Simulation summary

At the DFT-PBEsol level, TiMoCo6 in P-6m2, hexagonal (biaxial ε_∥ = +1.2%, (0001) plane) shows a density of states within about 0.2 eV of the Fermi level of 0.967 states/eV per atom, an energy relative to the unstrained cell of 5.473 meV/atom and a mean in-plane stress, positive in tension of 6.331 GPa.

At the DFT-PBEsol level, Pt4GeSi3 in Pm (+2% uniaxial strain along [100]) shows a density of states within about 0.2 eV of the Fermi level of 0.242 states/eV per atom, an energy relative to the unstrained cell of 3.098 meV/atom and a uniaxial stress, positive in tension of 3.139 GPa.

At the DFT (LDA) level, La3Zr3In2C2 in P-4m2, tetragonal shows a density of states within about 0.2 eV of the Fermi level of 0.564 states/eV per atom.

According to DFT-PBE, cubic zirconium(III) nitride has a density of states within about 0.2 eV of the Fermi level of 0.334 states/eV per atom and a mean Fermi velocity of 10.25 10⁵ m/s.